Calculated properties

| compound | system | theory | remark | maximum Gibbs energy rise from the reactants or any minimum to a later transition state at 25 °C [kJ mol⁻¹] | log10 of the pseudo-first-order Eyring rate constant per bond in s⁻¹ at 25 °C and 1 mol/L etchant |
|---|---|---|---|---|---|
| aqueous oxalic acid attack breaking the Ge-O bond of Ge(OH)3-OGe(OH)3 (GeO2 cluster model) | 3 further explicit waters, etchant at 1 mol/L, associative path | ωB97M-V/C-PCM//B3LYP-D4 | this method missed its lab check | 69.6 | 0.6 |